Computed values

CaPt₂Sb₂ (No. 11) by r2SCAN -> spectral width of the hyperbolic regime 0.00 eV, mean imaginary part of the interband dielectric function from 800 to 2500 nm 37
Al₃Ba₂Ir₂ (No. 12) by r2SCAN -> spectral width of the hyperbolic regime 0.00 eV, mean imaginary part of the interband dielectric function from 800 to 2500 nm 35
MgRhSc₂ (No. 123) by r2SCAN -> spectral width of the hyperbolic regime 0.00 eV, mean imaginary part of the interband dielectric function from 800 to 2500 nm 31
Mg₈Mn (No. 139) by r2SCAN -> spectral width of the hyperbolic regime 0.00 eV, mean imaginary part of the interband dielectric function from 800 to 2500 nm 59
Ca₂Ge₄NiPd₃ (No. 115) by r2SCAN -> spectral width of the hyperbolic regime 0.00 eV, mean imaginary part of the interband dielectric function from 800 to 2500 nm 38
InIr₂Mg₄Sn (No. 187) by r2SCAN -> spectral width of the hyperbolic regime 0.00 eV, mean imaginary part of the interband dielectric function from 800 to 2500 nm 21
AgLaZn (No. 44) by r2SCAN -> spectral width of the hyperbolic regime 0.00 eV, mean imaginary part of the interband dielectric function from 800 to 2500 nm 50
Rh₂ScTa (No. 123) by r2SCAN -> spectral width of the hyperbolic regime 0.00 eV, mean imaginary part of the interband dielectric function from 800 to 2500 nm 32
CaPdZn₂ (No. 63) by r2SCAN -> spectral width of the hyperbolic regime 0.00 eV, mean imaginary part of the interband dielectric function from 800 to 2500 nm 43
InLa₃Mg₂ (No. 123) by r2SCAN -> spectral width of the hyperbolic regime 0.00 eV, mean imaginary part of the interband dielectric function from 800 to 2500 nm 32
CaIn₄Mg₂ (No. 139) by r2SCAN -> spectral width of the hyperbolic regime 0.00 eV, mean imaginary part of the interband dielectric function from 800 to 2500 nm 45
CuF₆Sr (No. 166) by r2SCAN -> spectral width of the hyperbolic regime 0.13 eV, mean imaginary part of the interband dielectric function from 800 to 2500 nm 0.68
Ga₄Mg₅Pd (No. 123) by r2SCAN -> spectral width of the hyperbolic regime 0.00 eV, mean imaginary part of the interband dielectric function from 800 to 2500 nm 57
Ni₂PtV (No. 139) by r2SCAN -> spectral width of the hyperbolic regime 0.00 eV, mean imaginary part of the interband dielectric function from 800 to 2500 nm 49
ZnAlSn (P4/nmm) by r2SCAN -> spectral width of the hyperbolic regime 0.00 eV, mean imaginary part of the interband dielectric function from 800 to 2500 nm 69
Y6Pd5Pt (Cmmm) by r2SCAN -> spectral width of the hyperbolic regime 0.00 eV, mean imaginary part of the interband dielectric function from 800 to 2500 nm 7.9
Rh₂SnY (No. 194) by r2SCAN -> spectral width of the hyperbolic regime 0.00 eV, mean imaginary part of the interband dielectric function from 800 to 2500 nm 38
Al₁₁La (No. 141) by r2SCAN -> spectral width of the hyperbolic regime 0.00 eV, mean imaginary part of the interband dielectric function from 800 to 2500 nm 115
Ti2IrPd (P4/mmm) by r2SCAN -> spectral width of the hyperbolic regime 0.00 eV, mean imaginary part of the interband dielectric function from 800 to 2500 nm 44
LaCuAu2 (C2/c) by r2SCAN -> spectral width of the hyperbolic regime 0.00 eV, mean imaginary part of the interband dielectric function from 800 to 2500 nm 30
BiPd₃Sb (No. 12) by r2SCAN -> spectral width of the hyperbolic regime 0.00 eV, mean imaginary part of the interband dielectric function from 800 to 2500 nm 45
Al₃Mg₂Pd₄ (No. 12) by r2SCAN -> spectral width of the hyperbolic regime 0.00 eV, mean imaginary part of the interband dielectric function from 800 to 2500 nm 30
NiTeZn (No. 160) by r²SCAN+rVV10 -> spectral width of the hyperbolic regime 0.25 eV, mean imaginary part of the interband dielectric function from 800 to 2500 nm 13
Au₃GaSn (No. 12) by r2SCAN -> spectral width of the hyperbolic regime 0.00 eV, mean imaginary part of the interband dielectric function from 800 to 2500 nm 68
La2Pt4Ga3Ge (P-4m2) by r2SCAN -> spectral width of the hyperbolic regime 0.00 eV, mean imaginary part of the interband dielectric function from 800 to 2500 nm 42
AuPtZr₂ (No. 11) by r2SCAN -> spectral width of the hyperbolic regime 0.00 eV, mean imaginary part of the interband dielectric function from 800 to 2500 nm 33
Y4AlS3 (Cmmm) by r2SCAN -> spectral width of the hyperbolic regime 0.00 eV, mean imaginary part of the interband dielectric function from 800 to 2500 nm 19
LaZn₃ (No. 63) by r2SCAN -> spectral width of the hyperbolic regime 0.00 eV, mean imaginary part of the interband dielectric function from 800 to 2500 nm 39
In₂LaSn₂ (No. 63) by r2SCAN -> spectral width of the hyperbolic regime 0.00 eV, mean imaginary part of the interband dielectric function from 800 to 2500 nm 65
Cu₂GaPt₅ (No. 55) by r2SCAN -> spectral width of the hyperbolic regime 0.00 eV, mean imaginary part of the interband dielectric function from 800 to 2500 nm 67
MgMoRh₆ (No. 123) by r2SCAN -> spectral width of the hyperbolic regime 0.00 eV, mean imaginary part of the interband dielectric function from 800 to 2500 nm 68
Pd3Sn2Sb (Cmcm) by r2SCAN -> spectral width of the hyperbolic regime 0.00 eV, mean imaginary part of the interband dielectric function from 800 to 2500 nm 38